DFT results

| crystal | case | method | remark | result |
|---|---|---|---|---|
| amorphous SiO2 with 4.1×10¹⁴ OH/cm² | reaction O-H* + MoCl5 → O-MoCl4* + HCl at a full inhibitor layer of trimethoxy(propyl)silane (bound by Si(nPr)(OMe)3 + H* → SiC5H13O2* + CH4O; 2.8 per nm²), less one molecule per cell,, in-plane cell area 1.45 nm², pressure of the gas 10 Pa | transition-state theory on HSE06-D3(BJ)//r2SCAN+rVV10 | not checked against measurements; one patch of a glass that a learned potential made; the slab has a lower form; with estimated vibrations | lg(r_net / s⁻¹) per site, competing pathways excluded, T = 250 °C 0.4; lg(r_net / s⁻¹) per site, competing pathways excluded, T = 400 °C 0.1; lg(r_net / s⁻¹) per site, competing pathways excluded, T = 550 °C -0.1 |
| amorphous Ta2O5 with 4.7 OH per nm² | reaction [C4H9O3P]H* + MoCl5 → [C4H9O3P]MoCl4* + HCl at a full inhibitor layer of butylphosphonic acid (bound by BuPO3H2 + OH* → PC4H10O3* + H2O; 4.7 per nm²), less one molecule per cell,, 1.27 nm² cell, gas at 10 Pa | transition-state theory on HSE06-D3(BJ)//r2SCAN+rVV10 | not checked against measurements; from a constrained structure, not a true saddle; one patch of a glass that a learned potential made; the products lie above the transition state; the reference layer relaxed to a lower form; the slab has a lower form; with estimated vibrations | activation energy for reaction out of the adsorbed state from the Arrhenius equation at 400 °C 0.55 eV; log10 of the surface reaction rate constant relative to the adsorbed state, k in s⁻¹, T = 400 °C 9.1; log10 of the reaction probability per surface collision at 400 °C -0.1 |
| melt-quenched amorphous InGaZnO4 (quench rate 270 K/ps) | O atom (bonded to 2 In and 1 Ga; 3.02 Å from the defect) at an O vacancy (charge 0; the missing O was bonded to 2 In and 1 Zn; nearest metals Zn at 1.7 Å, In at 1.8 Å, In at 2.3 Å, Ga at 3.2 Å and Ga at 3.2 Å) | DFT (r2SCAN) | not checked against measurements; a learned potential made the glass; with the core hole its sign may differ | initial-state O 1s core-level binding energy shift relative to the O average in the defect-free film -0.06 eV; defect-induced initial-state shift in the O 1s binding energy of the same atom 0.12 eV |
| polar orthorhombic (Pca21) ZrO2 with Lu on 12.5% of the cation sites and Nb on 12.5% of the cation sites | stress-free, one quasi-random Zr24Lu4Nb4O64 cell | DFT (r2SCAN) | not checked against measurements | lattice parameter a 5.290 angstrom; lattice constant b 5.070 angstrom; c 5.101 angstrom |
| gaseous BCl(NH2)⁻ | singlet, anion of: amidochloroboron | ωB97X-D3(BJ) | - | d(B–Cl) 1.968 angstrom; d(B–N) 1.427 angstrom; angle between the B–Cl and B–N bonds 103 deg |
| m-HfO2(-111), clean surface | reaction Hf* + TiF4(g) → [1 Ti in Hf's place]* + HfF4(g) at a top Hf atom (originally bonded to 6 O), 1.31 nm² supercell | rev-vdW-DF2//r2SCAN+rVV10 | not checked against measurements | energy change of the conversion reaction 0.73 eV |
| Al(C2H5)(CH3)(ads) → Al(C2H5)(ads) + CH3(ads) on Al3Ti(110) with Al termination | - | harmonic transition-state theory on optB88-vdW//rev-vdW-DF2 | the same calculation in rev-vdW-DF2 missed its lab check on barriers; no saddle, as the path falls straight to the products | log10 of the rate constant of the forward reaction in s⁻¹ at 200 °C 11.4; log10 of the rate constant of the forward reaction in s⁻¹ at 300 °C 11.5; log10 of the rate constant of the forward reaction in s⁻¹ at 400 °C 11.6; log₁₀(k_−1/s⁻¹), reverse step, per site with θ = 1 for each reacting adsorbate, T = 300 °C 11.5 |
| non-crystalline Si3N4 with 4.3 surface NH2 and 4.3 surface NH per square nanometer | reaction N-H* + SiMe2Cl2 → N-SiMe2Cl* + HCl (SiMe2Cl2 = dichlorodimethylsilane), surface cell area 1.16 nm² | r2SCAN+rVV10 | this method missed its lab check on barriers; its edge-sharing tetrahedra may be unusually reactive; one patch of a glass that a learned potential made; the slab has a lower form | activation energy E_a referenced to the adsorbed state 0.61 eV; E_TS − E(separated reactants) 0.03 eV |